First-principles data

[PBE] B2 FeCo in Pm-3m: crystallographic density D_x = 8.28 g/cm³, ΔE vs. competing phases = -7 meV atom⁻¹, cohesive energy per atom = 5.03 eV per atom, N(E_F) = 0.72 per eV per atom [experimental value: density 8.23 g/cm³ (wairauite, calculated from X-ray cell)]
[PBE] Y₂CoCu in Fm-3m, no. 225: largest atom-resolved magnetic moment = 0.59 μ_B, saturation magnetic polarisation J_s = 0.04 T, spin polarization ratio at the Fermi energy (absolute value) = 2 %, energetic preference for ferromagnetism over the lowest-lying alternative ordering = 14 meV per magnetic atom
[r2SCAN] SrV₂Sb₂ in I4/mmm, no. 139: crystallographic density D_x = 5.73 g/cm³, ΔE vs. competing phases = 135 meV atom⁻¹, cohesive energy per atom = 3.74 eV per atom, N(E_F) = 0.46 per eV per atom
[r2SCAN] W2RhIr2B5 in Imm2: net magnetization = 0.00 μB per atom